First-principles data

With HSE, we obtain for the (Ti_{Zr} + O_{i}) complex in monoclinic ZrO2 (charge -1, spin 1/2, about C1 symmetry, nucleus: Ti with 7 O at 1.84 to 2.61 Å, part of the defect, 3.64 Å from the atom with the most spin) (remark: transition-metal guests' couplings missed their lab check; this charge is never the stable one) a principal ⁴⁷Ti hyperfine value (smallest in size) of -0.03 MHz, a principal ⁴⁷Ti hyperfine value (middle in size) of -0.10 MHz, a principal ⁴⁷Ti hyperfine value (largest in size) of -0.27 MHz and a core-polarization part of the isotropic ⁴⁷Ti hyperfine coupling of -0.06 MHz.